* rhombohedral perovskite CsGeBr3, (0001) biaxial strain, ε = -2%: PET-OMAD-S (machine-learned potential) cell volume per atom 33 Å³/atom
* In2GaAs3 (P3m1, trigonal), (0001) biaxial strain, ε = +3%: DFT-PBEsol strain energy per atom 16.61 meV atom⁻¹, mean biaxial stress (tension positive) 3.242 GPa
* Ge2VBiS5 (P3m1, trigonal): rVV10 magnetic moment 0.2 μB/atom
* Fe5B2Si (I4/mcm), -0.75% uniaxial strain along [001]: RPBE electronic density of states near the Fermi level (within about 0.4 eV) 0.836 states/eV per atom, spin polarisation in the vicinity of the Fermi level -41.04 %, maximum spin magnetic moment on a single atom 2.109 Bohr magnetons